Calculated properties

optB88-vdW run on tungsten(IV) sulfide, nanosheet, two layers, turned 180°, S over S finished: adhesion energy between the two layers = 0.301 J/m^2
rev-vdW-DF2 run on Ge4SSeTe2 in Pm, no. 6 (remark: doubtful: the gap is so narrow that the bands may be inverted) finished: electron effective mass m* = 0.26 m₀
PBE+D3(BJ) run on WSSe, sheet, two layers, parallel, S over W (remark: doubtful) finished: ionization energy = 4.33 eV
DFT (LDA) run on dibismuth triselenide, nanosheet, two layers, parallel, Se over a deeper Se finished: ionization energy = 5.68 eV
MACE-MPA-0 (machine-learned potential) run on MnNi3Zn4 in P4/mmm, no. 123 finished: Voigt–Reuss–Hill shear modulus = 55.79 GPa, Young's modulus (Voigt–Reuss–Hill average) = 146.6 GPa, stiffness matrix element C11 = 206.3 GPa, stiffness matrix element C12 = 63.02 GPa, stiffness matrix element C13 = 122.5 GPa, stiffness matrix element C33 = 150.5 GPa
RPBE run on NiAs-type nickel monoselenide finished: density of states within about 0.4 eV of the Fermi energy = 0.785 states/eV per atom
DFT-PBE run on ordered Hg0.5Zn0.5S in R3m, no. 160 finished: ΔE_f = -0.43 eV/atom
DFT-PBE run on LaYSc2O6 in P-6m2, no. 187, 2 + 2 superlattice finished: ΔE_f = -3.49 eV/atom